Formula; Case; Functional; Remark; C–H distance in the transition state, breaking bond [Å]; ν_imag of the transition state (magnitude, slab frozen) [cm⁻¹]; net QTAIM charge on the adsorbate in the transition state [e]; E_ZPE(TS) − E_ZPE(IS) [eV]
Ir(CH₂CHCH₂)(ads) → Ir(CH₂CCH₂)(ads) + H(ads) on Ir(111) at a N precoverage of 5.8 nm⁻²; surface cell area 1.03 nm²; rev-vdW-DF2; "the barrier may be too low, as DFT didn't follow the whole path; DFT didn't follow the whole path"; 1.50; 627; 0.26; -0.17
the reaction Rh(hfac)(CO)2* → Rh(CF3C(O)CC(CF3)O)(CO)2* + H* on Rh(211) precovered with 10.1 H per nm²; 1.78 nm² cell, hfac: hexafluoroacetylacetonate; rev-vdW-DF2; the barrier may be far too high, as the path may not begin at the reactant's lowest pose; 1.71; 642; -0.75; -0.15